First-principles data

anatase TiO2 (I41/amd), interstitial Mn
functional: r²SCAN with HSE06 band edges
remark: a lower state may be missing; less sure for a partly filled d or f shell; the host's gap is unsure
trap level Et − Ev (+4/+3): 1.63 eV
trap depth Ec − Et (+4/+3): 2.00 eV
trap level Et − Ev (+3/+2): 3.42 eV
trap depth Ec − Et (+3/+2): 0.21 eV

trigonal silicon(IV) oxide (P3121, #152), α-quartz structure, in biaxial tension in (0001), equal strains in the plane, free along its normal
functional: r²SCAN
relative volume change at 26% biaxial strain: 8.5 %
relative volume change at 28% biaxial strain: 7.9 %
relative volume change at 30% biaxial strain: 8.3 %
relative volume change at 32% biaxial strain: 9.1 %

CH2C(O)CHC(C)O* → CH2C(O)CHCO* + C* on Ru(10-11)
functional: RPBE//rev-vdW-DF2
remark: not checked against measurements
surface reaction energy ΔE, each adsorbate in its own cell: -0.88 eV

diamond cubic Si (Fd-3m), Pd on Si's site, charge +1, spin 1/2, about C3v symmetry, nucleus: Pd with 4 Si at 2.38 to 2.40 Å, part of the defect, 2.4 Å from the atom with the most spin
functional: r²SCAN on HSE06 geometries
remark: transition-metal guests' couplings missed their lab check; the orbital term is left out, and may be large
dipolar ¹⁰⁵Pd hyperfine coupling constant T (A∥ = A_iso + 2T): -22.2 MHz

N on O's site with added H near the interface of amorphous SiO2 on amorphous InGaZnO4 (model 2), 1.8 Å into the amorphous SiO2 from interface 1
functional: HISS
remark: one site in one model; not checked against measurements
H binding energy at fixed charge state q = 0 (free-atom reference, positive = bound): 5.04 eV
energy gain on capture of a free H atom (positive if bound), Fermi level at the centre of the a-InGaZnO4 gap: 5.04 eV
binding energy of H relative to a free H atom (positive if bound), Fermi level at the CBM of amorphous InGaZnO4: 4.65 eV

gas-phase dissociative electron attachment e⁻ + dmap → (CH3)2NCH2CHCH3 + O⁻, parent molecule: 1-dimethylamino-2-propoxyl radical
functional: ωB97M-V//ωB97X-D3(BJ)
remark: not checked against measurements
minimum energy thermochemically required for the reaction at 0 K: 2.60 eV

F in place of one Ti atom in the top plane of the Si/Ti-terminated C54-TiSi2(131) surface, axes a < b < c, F relaxes off the site
functional: RPBE on rescaled rev-vdW-DF2 geometries
remark: the same calculation in rev-vdW-DF2 missed its lab check on pure metals; metastable, as the impurity lies lower away from the site
energy to replace one titanium atom with fluorine, referred to gaseous HF less half a molecule of H2 and to solid titanium: 0.80 eV

reactant complex of the gas-phase abstraction Ru(cymene)(tmm) + H → Ru(cyclo[C(CH(CH3)2)CHCHC(CH2)CHCH])(tmm) + H2, doublet; cymene: p-cymene, tmm: trimethylenemethane
functional: PW6B95-D3(BJ)//ωB97X-D3(BJ)
remark: not checked against measurements
enthalpy relative to the separated reactants at 298 K: -0.1 kJ mol⁻¹